{"formula": "ordered In1.5Al0.5O3", "sg": "R-3", "xc": "the study of doping limits (r²SCAN, against HSE06's band edges)", "depth of the n-type pinning level below the bottom of the conduction band [eV]": -1.39, "p-type pinning energy relative to the VBM [eV]": 0.95, "doping limit (lesser of n-type and p-type) [eV]": -1.39}
{"formula": "LiSrGaN2", "sg": "P21/c", "xc": "HSE06", "theoretical Eg (direct) [eV]": 3.06, "theoretical band-gap energy (incl. SOC) [eV]": 3.05}
{"formula": "V", "sg": "Pm-3n", "xc": "r2SCAN", "bulk elastic modulus [GPa]": 191, "expt.": "V (bcc, Im-3m): bulk modulus = 160 GPa"}
{"formula": "Ta2MnOs", "sg": "Fm-3m", "xc": "r2SCAN", "maximum local moment m_max [μ_B]": 1.29, "saturation magnetic polarisation Js [T]": 0.00, "abs(P(EF)) [%]": 0.00, "energy of the lowest non-ferromagnetic order relative to the ferromagnetic state [meV per magnetic atom]": -27}
{"formula": "FeCo4Ni4", "sg": "I4/mmm", "xc": "r2SCAN", "maximum local moment m_max [μ_B]": 2.98, "saturation magnetic polarisation Js [T]": 1.55, "abs(P(EF)) [%]": 73, "energy of the lowest non-ferromagnetic order relative to the ferromagnetic state [meV per magnetic atom]": 123}
{"formula": "Ag4Ta7(AsF6)F42", "sg": "P1", "xc": "r²SCAN+D4", "remark": "the magnetic order is undecided", "total magnetic moment per atom [μB/atom]": 0.1}
{"formula": "SbAsS3", "sg": "P21/c", "xc": "r²SCAN+rVV10", "total magnetic moment per atom [μB/atom]": 0.0}
{"formula": "Gd24BiGa7O48", "sg": "Cm", "xc": "r2SCAN", "E_f [eV/atom]": -3.3}
{"formula": "Zr2AsTe2", "sg": "R-3m", "xc": "vdW-DF3-opt2", "cell volume per atom [Å³/atom]": 26}
{"formula": "AlS", "sg": "P63/mmc", "xc": "r2SCAN", "cell volume per atom [Å³/atom]": 23}
{"formula": "Sc3SnB", "sg": "Pm-3m", "case": "species: CH4", "xc": "r2SCAN", "energy released on CH4 uptake [eV per molecule]": 5.43, "gravimetric CH4 uptake in the first step [%]": 1.5}
{"formula": "Hf3CuGa3", "sg": "Cmcm", "xc": "r2SCAN", "density [g/cc]": 11.04, "formation energy with respect to competing phases [meV per atom]": 73, "cohesive energy [eV/atom]": 4.97, "DOS at the Fermi level [per eV per atom]": 0.51}
{"formula": "chalcopyrite AgInSe2", "xc": "r2SCAN", "E_f [eV/atom]": -0.5, "expt.": "formation enthalpy = -241.8 kJ/mol, or -0.6265 eV/atom"}
{"formula": "GeS2", "sg": "I-42d", "case": "copper interstitial defect (Cu(i))", "xc": "the study of a defect in DD-RSH-CAM (with r²SCAN's lattice and size correction)", "EC − ED (DD-RSH-CAM) [eV]": 1.27, "acceptor charge transition level (CTL) of the defect above EV in DD-RSH-CAM [eV]": 3.37, "depth of the deepest CTL from the closest band edge (DD-RSH-CAM functional) [eV]": 1.27}
{"formula": "Hf2Zr2N3", "sg": "C2/m", "xc": "PBEsol", "E_f [eV/atom]": -1.7}
{"formula": "LiMg24Ni7O32", "sg": "P4/mmm", "xc": "r2SCAN", "bulk elastic modulus [GPa]": 174}
{"formula": "Mg2TiIr3", "sg": "Cmmm", "xc": "r2SCAN", "G [GPa]": 100, "elastic modulus [GPa]": 255}
{"formula": "BaCuS3", "sg": "P21", "xc": "r²SCANh", "cell volume per atom [Å³/atom]": 24}
{"formula": "trigonal V6C5", "case": "dilute Fe dopant", "xc": "r2SCAN", "solution enthalpy ΔH_sol of iron [eV]": 1.13, "dissolution energy of iron at saturation [eV]": 1.13, "ΔV_rel(Fe) [Å^3]": 0.0}
{"formula": "CuAl", "sg": "P4/nmm", "xc": "r2SCAN", "density [g/cc]": 5.67, "cohesive energy [eV/atom]": 3.89, "DOS at the Fermi level [per eV per atom]": 0.222, "expt.": "CuAl (η, C2/m): density = 5.31 g/cm³"}
{"formula": "PbGaO(BO3)", "sg": "Pnma", "xc": "HSE06", "theoretical E_gap [eV]": 4.5}
{"formula": "Ga2GeTe", "sg": "I-42d", "xc": "r²SCAN+rVV10", "elongation of the crystal's equilibrium form": 1.04, "flatness of the Wulff construction": 1, "proportion of the equilibrium particle surface occupied by the dominant facet type [%]": 38, "weighted surface energy γ̄ (Wulff shape) [J/m2]": 0.761, "energy of formation for a particle 5 nanometres in size [eV/atom]": -0.070, "ECS sphericity": 0.96}
{"formula": "Ag2HgGeTe3S", "sg": "Cm", "case": "carbon interstitial defect (C(i))", "xc": "r²SCAN+rVV10, against HSE06's band edges", "donor level below the CBM [eV]": 0.56, "depth of the deepest CTL from the closest band edge [eV]": 0.20}
{"formula": "B2 ScIr", "xc": "r2SCAN", "density [g/cc]": 11.88, "formation energy with respect to competing phases [meV per atom]": -122, "cohesive energy [eV/atom]": 6.70, "DOS at the Fermi level [per eV per atom]": 0.19}
{"formula": "Pr3CoC4", "sg": "C2/m", "case": "(111)-oriented surface, no spin", "xc": "r2SCAN", "E_vac − EF [eV]": 2.8}
{"formula": "Zr2CoP", "sg": "P21/m", "xc": "PBEsol", "total magnetic moment per atom [μB/atom]": 0.0}
{"formula": "K2NiF4-type Ca2GeO4", "sg": "I4/mmm", "case": "nickel incorporated on the germanium sublattice (Ni(Ge))", "xc": "r²SCAN, against HSE06's band edges", "acceptor CTL w.r.t. VBM [eV]": 1.92, "depth of the deepest CTL from the closest band edge [eV]": 2.50}
{"formula": "Y5In2O", "sg": "Pnma", "xc": "r²SCAN+rVV10", "elongation of the crystal's equilibrium form": 1.04, "flatness of the Wulff construction": 1.047, "proportion of the equilibrium particle surface occupied by the dominant facet type [%]": 16, "weighted surface energy γ̄ (Wulff shape) [J/m2]": 1.16, "energy of formation for a particle 5 nanometres in size [eV/atom]": -0.883, "ECS sphericity": 0.96}
{"formula": "HfCuGe", "sg": "I4/mmm", "case": "(001) surface", "xc": "r2SCAN", "surface energy [J/m2]": 1.7}
{"formula": "ordered Hf0.5Ti1.5P", "sg": "I4mm", "xc": "r2SCAN", "bulk elastic modulus [GPa]": 162}
{"formula": "ZnInGaO4", "sg": "R3m", "xc": "HSE06", "theoretical E_gap [eV]": 3.0, "expt.": "ZnInGaO4 (phase not stated): band gap = 3.4 eV"}
{"formula": "Ti5MnCo6", "sg": "Cmmm", "xc": "r2SCAN", "bulk elastic modulus [GPa]": 163}